Computed values

## AlN (space group P63mc), ordered alloy with Si on 1 of 8 N sites, wurtzite structure, neutral Al8N7Si cell of symmetry P3m1, in tension along [0001], other stresses relaxed
r2SCAN results
remark: run without spin, though a magnetic state lies lower at the highest stress
transverse strain along [2-1-10] at 10.4% tensile strain: -1.6 %
transverse strain along [2-1-10] at 10.7% tensile strain: -1.6 %
transverse strain along [2-1-10] at 11% tensile strain: -1.6 %